{"compound": "Mg2 S1 Te1", "space_group": "I-42d", "system": "under 3 GPa", "method": "HSE06", "calculated band gap [eV]": 3.6}